Calculated properties

Compound & Symmetry & Case & Functional & Result \\
\hline
SnPb2GeTe4 & Cm & - & DFT-HSE06 & theoretical band gap 0.82 eV \\
Hf5Si3 (hafnium silicide) & I4/mcm & - & isotropic Eliashberg theory in PBEsol & superconducting temperature by isotropic Eliashberg theory 1.9 K \\
WSi (tungsten silicide) & P-6m2 & - & DFT-r2SCAN & volume 14.9 Å³/atom \\
intermetallic Co4Be3Al & Im-3m & (110) slab, no spin & DFT-r2SCAN & surface energy 2.78 J/m2 \\
InBe3PS3 & R3m & - & r²SCAN+rVV10 & shear modulus 49 GPa; Young's modulus 123 GPa \\
MgGa(CN2)2(OH) & P1 & - & r²SCANh & theoretical least direct gap 4.43 eV; theoretical band gap with spin-orbit coupling 4.36 eV; density 2.54 g/cm³; energy above competing phases 171 meV/atom \\
Al6RbCsGe2Sb4 & Pmn21 & - & DFT-r2SCAN & lattice thermal conductivity along a at 300 K by the Boltzmann equation in r2SCAN 7.32 W/(m K); lattice thermal conductivity along b at 300 K by the Boltzmann equation in r2SCAN 3.08 W/(m K); lattice thermal conductivity along c at 300 K by the Boltzmann equation in r2SCAN 4.12 W/(m K); free path beyond which half of the heat is carried at 300 K by the Boltzmann equation in r2SCAN 59.6 nm; mean lattice thermal conductivity with one isotope of each element at 300 K by the Boltzmann equation in r2SCAN 4.95 W/(m K); share of the heat-carrying phonons' scattering that is by four-phonon collisions at 300 K by the Boltzmann equation in r2SCAN 8.8 % \\
V4NiB4 & C2/m & - & DFT-r2SCAN & density 6.17 g/cm³; energy above competing phases 44 meV/atom; cohesive energy 6.12 eV/atom; states at Fermi level 0.53 per eV per atom \\